DFT results

Formula, Symmetry, Case, Theory, C_Q(¹¹B) [MHz], Spin density integrated over the atom's Voronoi cell [electrons]
h-BN, P63/mmc, "Si on B's site, at the measured lattice, charge 0, spin 1/2, about C3v symmetry, nucleus: B with 3 N at 1.44 to 1.45 Å, 4.4 Å from the atom with the most spin, mean of 3 alike", r2SCAN on HSE06 geometries, 3.74, 0.001